DFT results

F-covered α-cristobalite SiO2(101), 4.9 F per nm², ligand transfer F* + CCl4 → Cl* + CFCl3, which hands Cl to a top Si atom (originally bonded to 3 O and 1 F), 1.63 nm² surface cell / rev-vdW-DF2//r²SCAN+rVV10 (remark: r2SCAN+rVV10 missed its lab check on barriers; the saddle may be that of another motion) / intrinsic barrier from the adsorbed state 2.20 eV / energy of the transition state relative to the isolated reactants 1.91 eV / reverse barrier from the adsorbed products 1.88 eV / effective barrier including desorption, defined as the largest rise from any state to a later state 2.20 eV
the aqueous cleavage of the Hf-O bond of HfF3-OSi(OH)3 (a cluster model of a silicate of Hf) by HCl, 3 further explicit waters, etchant at 1 mol/L, its parts already together, a path on which the metal first binds the new group / r²SCAN-D4/SMD//B3LYP-D4 (remark: this method missed its lab check; includes the metal's uptake of water; the metal may hold too few waters; forms with a further bridge, which can be much lower, were left out) / G(reactant complex) − G(separated reactants) at 25 °C -77.2 kJ mol⁻¹ / G_rel of the 1st TS (forming Hf–Cl bond, 25 °C, zero at separated reactants) -35.6 kJ mol⁻¹ / Gibbs free energy of the first intermediate (bond intact, new non-water ligand on the metal) relative to the separated reactants at 25 °C -64.1 kJ mol⁻¹ / free energy of intermediate 2, with the bond unbroken and a new non-aqua ligand on the metal centre, relative to the isolated reactants at 25 °C -66.1 kJ mol⁻¹ / TS3 free energy vs. free reactants (Hf-O bond rupture, 25 °C) -45.7 kJ mol⁻¹
C-type Dy₂O₃, Pd substituting for Dy, at the 8a Wyckoff position with 6 O nearest neighbours, average distance 2.28 Å / r2SCAN / Bader charge of the Pd atom in charge state +1 1.44 e / Bader charge of the Pd atom in charge state 0 1.21 e / Bader charge of the Pd atom in charge state -1 0.99 e / Bader charge of the Pd atom in charge state -2 0.53 e / Bader charge of the Pd atom in charge state -3 -0.07 e
hydroxylated (001) surface of monoclinic HfO2 with 7.6 bridging OH groups per nm², surface O atom (bonded to 2 Hf, and to B of the adsorbate; accepting an H bond from O; 0.1 Å below the adsorbate-free surface's top heavy atom) beside intact adsorbed BF3, adsorbate coverage of 0.95 per nm² / r²SCAN on r²SCAN+rVV10 geometries / Q_Bader of O (ground state) -1.45 e / net Bader charge of the core-ionized oxygen atom, core-hole charge included -0.86 e
disilicon dinitride oxide (Si2N2O) (Cmc21), substitutional Al impurity at the Si site paired with the H interstitial (Al_{Si}–H_{i}), lowest formation energy configuration for each q / HSE06 (remark: not checked against measurements) / relaxation volume (charge state +1, electron reservoir at the VBM) 2.6 Å3 / V_rel (q = +1, EF = CBM) 11.9 Å3
zinc-blende SiGe (F-43m), substitutional B impurity at the Ge site paired with a substitutional Sb impurity at the Si site (BGe–SbSi), an ordered alloy, charge 0, atom: Ge with 3 Si at 2.39 to 2.40 Å and 1 Sb at 2.64 Å, 2.6 Å from the defect / HSE06 ΔSCF on r²SCAN geometries (remark: such values missed their lab check; one k-point can split like atoms by about 0.3 eV) / Ge 2p core-level shift (CLS) referenced to the ideal bulk crystal 0.23 eV
alpha-Al2O3 (R-3c), Hf on Al's site next to a vacancy of Al, charge -1, spin 1/2, about C1 symmetry, nucleus: Hf with 6 O at 1.89 to 2.23 Å, part of the defect, 7.06 Å from the atom with the most spin / HSE06 (remark: the isotropic part lacks core polarization) / Hf-177 isotropic HFCC -0.08 MHz / ¹⁷⁷Hf anisotropic hyperfine parameter b (A∥ = a + 2b) 0.03 MHz
rutile stannic oxide (P42/mnm), substitutional Cr impurity at the Sn site (CrSn), total magnetic moment 2 μB for q = +2 and 1 μB for q = +1 / DD-r²SCAN + one-dimensional multiphonon theory with HSE06 coupling (remark: the spin is unsure; such values missed their lab check badly, and real capture can be far faster) / direct multiphonon hole capture cross-section at room temperature, charge state +1 1.4e-17 cm²
zinc-blende gallium(III) arsenide (F-43m), As-on-Ga antisite defect paired with a substitutional S impurity at the As site (AsGa–SAs), lowest formation energy configuration for each q / HSE06 / relaxation volume (charge state +1, electron reservoir at the VBM) 5.1 Å3 / V_rel (q = +1, EF = CBM) 23.8 Å3 / change in formation energy per unit tensile biaxial strain in the (001) plane for charge state +1 with the Fermi level at the valence band maximum -26 meV/% / strain derivative of the defect formation energy for uniaxial stress along [110] (tensile strain positive), charge state +1, EF at the VBM, minimum over defect orientations -65 meV/% / maximum strain derivative of the defect formation energy over orientations, uniaxial tension along [110], charge state +1, Fermi level at the VBM 40 meV/%
Zn2 cluster adsorbed on monolayer WS2, minimum-energy surface-parallel geometry / r²SCAN+rVV10 / r_min(Zn-Zn) within the cluster 2.73 angstrom / distance to the nearest surface S atom 3.16 angstrom / cluster net charge from Bader analysis 0.19 e / Σm_Hirshfeld over the cluster atoms (spin only) 0.0 Bohr magnetons / adhesion energy from a single-point free-cluster reference at the supported geometry (positive if bound) 0.48 eV
In–Sb oxidation by Br2(aq) in InSb modeled as the In(OH)2(H2O)-SbH2 cluster, 3 extra explicit H2O, [etchant] = 1 M, multistep oxidation pathway / ωB97M-V/C-PCM//B3LYP-D4 (remark: this method missed its lab check; the metal has fewer neighbors than in many solids, so may react far more easily than its film; the metal may hold too few waters; ωB97M-V's barriers on metals are below measured ones) / largest free energy barrier at 25 °C measured from the reactants or any preceding minimum 47.8 kJ mol⁻¹ / lg(k/s⁻¹) per bond from Eyring theory at 25 °C and c(etchant) = 1 mol/L 4.4
amorphous InGaZnO4, Zn atom (bonded to 5 O; to 4 O without the defect; 3.55 Å from the defect) at an O vacancy holding one H (charge -1; as H on metal; the missing O was bonded to 1 In and 2 Ga; nearest metals Ga at 1.7 Å, Ga at 1.8 Å, In at 2.4 Å, Zn at 2.8 Å and Zn at 3.2 Å) / LAK on r²SCAN geometries (remark: such values missed their lab check; a learned potential made the glass; metals trap two of the electrons, and in HSE06 such forms are almost never as stable as charge +1) / ⁶⁷Zn NMR quadrupolar coupling parameter C_Q 34.7 MHz
bilayer of WSiGeN4 (N-Ge-N-W-N-Si-N from the bottom) on WSi2N4 midway between AbBcBbA BcCaCcB and AbBcBbA CaAbAaC stacking, registry given bottom first, anions in caps, strained to a shared lattice constant a / HSE06-D3(BJ) on r²SCAN+rVV10 geometries (remark: not checked against measurements) / out-of-plane potential difference (top minus bottom, in vacuum) 572.1 mV
alpha-quartz germania (P3121), substitutional Pt impurity at the Ge site (PtGe) / DD-RSH-CAM / minimum Pt–O interatomic distance in charge state +4 1.91 angstrom / Pt displacement from the ideal lattice site, charge state +4 2.02 angstrom / minimum Pt–O interatomic distance in charge state +2 1.87 angstrom / Pt displacement from the ideal lattice site, charge state +2 1.19 angstrom / minimum Pt–O interatomic distance in charge state 0 1.90 angstrom / Pt displacement from the ideal lattice site, charge state 0 0.12 angstrom
Ir substituted for one Ti atom 0.2 Å below the TiN(100) surface / rev-vdW-DF2 / height h of Ir above the top atoms of the bare surface 0.07 angstrom / shift of Ir from its lattice site 0.24 angstrom / Ir–N NN distance 2.16 angstrom / Ir–Ti NN distance 2.99 angstrom / Bader net atomic charge Q(Ir) 0.48 e / greatest distance moved by a host atom 0.25 angstrom
SiH3(NMe2) adsorbed on Co(0001), with a full layer of H in fcc hollows, coverage 1.19 per nm², intact / r²SCAN+rVV10 / energy cost of deforming the surface to its adsorbed geometry 0.01 eV / deformation energy of the adsorbate 0.01 eV / adsorbate-surface interaction energy relative to the deformed fragments -0.55 eV / nonlocal correlation contribution to the adsorption energy (dispersion) -0.38 eV